1. Mg5ZnO6 (Cmmm): PBEsol+D3(BJ) (remark: doubtful: it includes the strain energy of another functional's geometry) formation energy from the elements -2.65 eV/atom